First-principles data

Ag$_{2}$AlTe$_{3}$(010) slab (Cc, monoclinic), 19.9 Å film / v2-sregTM / electronic DOS in a window of about ±0.2 eV centered on the Fermi energy 0.617 states/eV per atom